{"compound": "SnMgTiTe4", "system": "atomically thin sheet", "method": "PBE", "density of states within about 0.4 eV of the Fermi level [states/eV per atom]": 0.521, "spin polarisation near the Fermi level [%]": 38.49, "largest spin moment on one atom [μB]": 0.484}
{"compound": "SrAg2Sn2", "space_group": "I4/mmm", "method": "PBE", "density of states within about 0.4 eV of the Fermi level [states/eV per atom]": 0.363}
{"compound": "LiBeIrCu", "space_group": "F-43m, no. 216", "method": "rSCAN", "density of states within about 0.4 eV of the Fermi level [states/eV per atom]": 0.241}
{"compound": "TaSiC2", "space_group": "P6_3mc, no. 186", "method": "LDA", "density of states within about 0.4 eV of the Fermi level [states/eV per atom]": 0.347}
{"compound": "Pt2SSe3", "space_group": "P3m1, no. 156", "method": "LDA", "density of states within about 0.4 eV of the Fermi level [states/eV per atom]": 0.251}
{"compound": "TaWN2", "space_group": "Pmm2, no. 25", "method": "PBE", "density of states within about 0.4 eV of the Fermi level [states/eV per atom]": 0.386}
{"compound": "Hf2Ta3NbC6", "space_group": "Pm, no. 6", "system": "O-for-C substitution (site 2 of 6), on 1 of 12 sublattice sites", "method": "r²SCAN", "density of states within about 0.4 eV of the Fermi level [states/eV per atom]": 0.238}
{"compound": "PbCSi6", "space_group": "R3m, no. 160", "method": "PBE", "density of states within about 0.4 eV of the Fermi level [states/eV per atom]": 0.225}